First-principles data

Hg3(SO4)2(OH)2·H2O in C2/c was studied in HSE06 hybrid DFT, where its computed minimum direct band gap equals 3.68 eV, its computed Eg (with SOC) equals 3.53 eV and its computed minimum direct band gap with spin-orbit coupling equals 3.60 eV. Within r2SCAN meta-GGA, Sc₅Au₂Sb in I4/mcm, no. 140 is found to have an unscreened free-carrier plasma energy ħω_p of 1.96 eV, a smallest principal value of unscreened ħω_p of 1.65 eV, a lowest plasmon energy of 13.77 eV, a Q_LSP (−ε′/ε″) at 633 nm of 0.10, an αs (opaque sample) of 47 % and a T_vis of a 10 nm film of 37 %.